Crystal & Space group & System & Theory & Calculated bandgap [eV] \\
\hline
CaC2 (calcium acetylide) & I4/mmm & (0 0 1) surface plane, 15.8 Å thick film & r²SCAN & 1.9 \\